First-principles data

| Crystal | Functional | Remark | Reaction energy (each species adsorbed separately) [eV] |
|---|---|---|---|
| the reaction cyclo[C(CHCH3)CHCHCHCHCH]* → cyclo[C(CHCH2)CHCHCHCHCH]* + H* on Ru(0001) | rev-vdW-DF2 | not checked against measurements | -0.36 |